Calculated properties

formula, system, method, remark, Zn 1s XPS binding energy shift (initial-state approximation) referenced to the mean of all Zn sites in the defect-free film [eV], "initial-state contribution to the Zn 1s binding energy shift, referenced to the same atom with no defect present [eV]"
melt-quenched amorphous InGaZnO₄ (quench rate 270 K/ps), "Zn atom (bonded to 4 O; 2.70 Å from the defect) at an O vacancy holding two H (charge +2; as one H on metal and a hydroxyl; the missing O was bonded to 2 In and 1 Ga; nearest metals Ga at 1.8 Å, In at 2.4 Å, Zn at 2.9 Å, In at 3.0 Å and In at 3.7 Å)", r2SCAN meta-GGA, "not checked against measurements; a learned potential made the glass; without the cell's charged background, about 0.2 eV higher per unit of positive charge; with the core hole its sign may differ", 0.01, 0.28